Calculated properties

When SnGeS₃ [No. 14] is calculated with r²SCAN+rVV10, the formation energy is -0.45 eV per atom.